[r²SCAN] ordered Sr0.2Ca0.8O (C2/m), (010) surface plane, 5.1 Å film: surface energy = 1.7 J/m2
[r²SCAN] VIr2Zn (P4/mmm), (110) surface, 9.9 Å film: surface energy = 2.6 J/m2
[GGA-PBEsol] gold tin antimonide AuSn4Sb (C2/c), (010) surface plane, 8.7 Å film (remark: doubtful): surface energy = 0.6 J/m2
[PET-MAD-S 1.6 (machine-learned potential)] iridium tin selenide IrSnSe (P2_1/c), (010) surface plane, 9.5 Å film: surface energy = 1.1 J/m2
[r2SCAN+rVV10] Zr-Ni compound Zr5Ni2 (C2/c), (001) surface plane, 9.3 Å film: surface energy = 1.9 J/m2
[PET-OMat-S (machine-learned potential)] Fe-Pt-Ni compound FePtNi2 (I4/mmm), (100) surface plane, 5.5 Å film: surface energy = 2.2 J/m2
[GGA-PBEsol] Cl4 Cs2 I2 Nb1 (I4/mmm), (100) surface plane, 7.7 Å film: surface energy = 0.1 J/m2
[PET-MAD-S 1.6 (machine-learned potential)] Y2RuIn3 (P63/mmc), (10-10) surface, 5.0 Å film: surface energy = 1.2 J/m2